r²SCAN+rVV10 run on low-cristobalite SiO2(101) (single-silanol coverage: 4.9 nm⁻²), band of the bend of CH bonded to two C and Hf (mixed with the C-C stretch of CH bonded to two C and Hf; the 3rd highest in wavenumber of 5 such; 8 modes per cell) at the reacting site after the step O-Hf(C5H5)2Cl* + H2O → O-Hf(C5H5)2(OH)* + HCl (earlier: HfCp2Cl2 binds at O-H and loses Cl as HCl), 1.6 nm² supercell (remark: the product may have lower forms) finished: assigned motion's contribution to the vibrational band = 64 %
r²SCAN+rVV10 run on chlorinated α-Al2O3(0001), with 5.1 terminal Cl and 5.1 bridging OH per nm², surface O atom (bonded to 3 Al, and to Si of the adsorbate; 2.7 Å below the adsorbate-free surface's top heavy atom; one of 3 alike) beside the adsorbed product of the step O-H* + SiH3(NiPr2) → O-SiH3* + HNiPr2, 0.73 nm⁻² coverage (remark: the product may have lower forms) finished: shortest O–Al bond length = 1.87 angstrom, longest O–Al bond length = 2.01 angstrom, substrate–adsorbate bond distance d(O–Si) = 1.87 angstrom
r²SCAN run on monoclinic HfO2, O monovacancy next to a W atom occupying a Hf lattice site (V_O–W_Hf), oxygen site having 3 hafnium neighbours, mean distance 2.08 Å, excess of spin-up over spin-down worth 2 μB at charge -2 and 1 μB at charge -3 (remark: the spin is unsure; the host also self-traps holes; such values missed their lab check) finished: spectral width of the emission at T = 0 K (h⁺ capture, initial q = -3) = 0.44 eV
PBEsol at r²SCAN's lattice run on β-Ga2O3, Ca atom occupying a Ga lattice site next to a Be atom occupying a Ga lattice site (Ca_Ga–Be_Ga), charge -1, at a 4-fold site of Ga and a 6-fold site of Ga, C1 symmetry, atom: the defect's Be, with 4 O as neighbours finished: highest local vibrational mode (LVM) frequency with only this atom allowed to move = 621 1/cm
r²SCAN molecular dynamics run on (100)-oriented Si (2×1 reconstruction, starting termination of one H per dimer atom, subsequent HF uptake of 1.7 nm⁻²), recoil ejection of H from the surface, H recoil perpendicular to and away from the surface, outermost site, 1 H–Si surface bond, cell area 1.18 nm², 0 K (remark: this method missed its lab check on differences between elements' cohesive energies) finished: min. recoil energy required for ejection = 3.60 eV, recoil threshold energy normalised by the frozen-atom removal energy = 1.03